Calculated properties

## SiO2/Si(001) (model 2), Si atom (bonded to 1 H at 1.58 Å, 1 O at 1.63 Å and 2 Si at 2.34 to 2.37 Å; bonded to the added H; 2.4 Å into the Si from the interface) at interstitial H (charge +1; 1.9 Å into the Si from the interface) in a stack
r2SCAN ΔSCF on HSE06 geometries results
remark: atoms' shifts narrowly missed their lab check; one small model of the interface; the frozen core made Si's shifts 12% too large in test molecules
ΔE_B(Si 2p) referenced to the mean E_B inside the Si without the defect: 1.97 eV